Calculated properties

formula; space group; system; functional; remark; result
Na₄BaS₂Br₂; P4/mmm, No. 123; -; DFT (PBEsol); -; "density 2.688 g/cm^3; nearest-neighbor distance averaged over all atoms 2.812 Å; a-axis lattice constant 4.938 Å; unit-cell parameter c 11.48 Å; average first-shell bond length around the Br site 3.230 Å"
Ba₃ICl₅; -; 2D sheet; DFT (PBEsol); doubtful; valence band maximum below the vacuum level 7.12 eV
Sc₂TiGeO₇; Cmc2₁, No. 36; -; SevenNet-l3i5+D3(BJ) (machine-learned potential); -; average volume per atom 10.9 Å³ per atom
CdZnS₂; P-4m2, No. 115; in the CdZnSe₂ lattice; GW (G0W0@PBEsol); -; computed VBM–CBM gap 1.81 eV
KFeBO₃; P2₁2₁2₁, No. 19; -; PBE+U; -; average volume per atom 14.5 Å³ per atom
Zn₂BNbAs₄; I-4, No. 82; -; PET-MAD-S 1.6 (machine-learned potential); -; elastic stiffness coefficient c44 33.38 GPa
PdAuSn₂; P-3m1, No. 164; +1.5% [0001] uniaxial strain, lateral dimensions fixed; DFT (PBE); -; "nearest-neighbor distance averaged over all atoms 2.818 Å; minimum first-shell coordination distance d_min of Pd 2.796 Å; longest Pd–neighbour distance in the first coordination sphere 2.882 Å"
Li₉Sn₄; P6₃/mmc, No. 194; biaxial ε∥ = +1.6%, (0001) plane; DFT (PBE); -; lattice strain Δd/d0 of the (0001) planes -0.016 %